DFT results

AMSET without the carriers' screening of phonons (r2SCAN's bands fitted to HSE06's, with spin-orbit coupling) predicts that Ga<sub>2</sub>SbAs in I-42d has a hole mobility at p = 10¹⁹ cm⁻³ and 600 K (AMSET) of 126 cm² V⁻¹ s⁻¹.